Computed values

HSE gives the (110) surface of Hf2ZnIn (P4/mmm) (6.4 Å film) (remark: doubtful: it includes the strain energy of another functional's geometry) a surface energy γ of 1.55 J/m^2.
vdW-DF3-opt2 predicts that the (11-20) surface of Sc2HfIr2 (P-3m1) (8.9 Å film) has a computed VBM–CBM gap of 0.00 eV.
GGA-PBEsol predicts that the (10-10) tantalum arsenide surface (P63/mmc, #194) (8.7-Å-thick slab) has a D(E) averaged from about 0.2 eV below to about 0.2 eV above EF of 0.661 states/eV per atom.
r2SCAN+D3(BJ)-ATM predicts that Rh1 Si3 Y2 (P63/mmc, #194) has a D(E) averaged from about 0.4 eV below to about 0.4 eV above EF of 0.288 states/eV per atom.